crystal & case & functional & remark & phonon frequency at 50% cumulative lattice thermal conductivity [THz] & mean free path below which phonons carry 50% of the heat [nm] \\
\hline
cubic BAs & S incorporated on the As sublattice, neutral charge state, 1 unpaired electron, defect concentration 1 × 10²⁰ cm⁻³, T = 300 K, RTA & HSE06 (partly with r2SCAN force constants) + T-matrix and Boltzmann transport & the same calculation in r2SCAN missed its lab check; leaves out scattering by the defect's spin or reorientation; from a small supercell, whose images affect the defect strongly; the force constants are rough & 3.2 & 250 \\